Simulation summary

At the r²SCAN+SOC level, Al₂Tl₂SSe₃ in P3m1 (-3% biaxial strain in (0001), no Poisson relaxation) shows an elastic strain energy of 19.50 meV/atom and a mean in-plane normal stress in the tension-positive convention of -4.828 GPa.
According to DFT-HSE06, GaAlBNAs2 in Cm has a theoretical energy gap of 0.00 eV.
According to DFT-r2SCAN, InGa₄PAs₄ in R3m (at p = 3 GPa) has a min. optical phonon freq. at Γ (imag. as negative) of 37.99 cm^-1.
At the DFT-HSE06 level, InGa2Al3As4Sb2 in Cm (-3% uniaxial strain along [100]) shows a theoretical energy gap of 0.77 eV.
At the DFT-r2SCAN level, Mg₃Hg₃Se₂S₄ in Cm shows a ΔHf of -0.89 eV/atom.
According to rigid-ion Morse (force field), Ca₂Ti₂SnSiO₁₀ in C2 (+2.25% biaxial strain in (010), no Poisson relaxation) has an elastic strain energy of 8.747 meV/atom and a mean in-plane normal stress in the tension-positive convention of 4.637 GPa.
According to DFT (LDA), CsK₂I₃ in P-3m1 (remark: without LO-TO splitting) has a highest-frequency Γ mode without LO–TO splitting of 143 cm^-1.
According to DFT-PBEsol, Sc2HfCdC in P4/mmm has a min. optical phonon freq. at Γ (imag. as negative) of 103.7 cm^-1.
At the WC level, Ti2NbMoN2 in P4mm shows a mean density of states in a window of roughly ±0.4 eV centred on EF of 0.535 states/eV per atom.
According to DFT-PBEsol, BeZnSeTe in R3m (+1.5% uniaxial strain along [1-100]) has an εs of 9.6.
According to vdW-DF2, TaWMoC₃ in R3 has a mean density of states in a window of roughly ±0.2 eV centred on EF of 0.516 states/eV per atom.
According to MACE-MPA-0 (machine-learned potential), Mg₂CdHgS₃Se in Pm has an incompressibility of 49 GPa.
According to DFT-r2SCAN, LaPd₂Au in R-3m has a bulk resistivity at room temperature of 19.4 micro-ohm cm.
At the DFT-PBEsol level, CsSnF2Br in Cm (+1.5% uniaxial strain along [010], other dimensions held) shows a mean nearest-neighbour distance of 2.406 angstrom, a smallest first-neighbour distance of tin of 2.058 angstrom and a longest Sn–neighbour distance in the first coordination sphere of 2.058 angstrom.
According to AM05, HfZr₂ in P6/mmm ((0001)-plane biaxial strain: -1.5%) has a volume of 21.3 Å3/atom.
At the DFT-r2SCAN level, ScVO₄ in Cmcm shows a min. optical phonon freq. at Γ (imag. as negative) of 141.7 cm^-1, an ε∞ (isotropic average) of 4.125 and a zero-frequency electronic refractive index (directional average) of 2.031.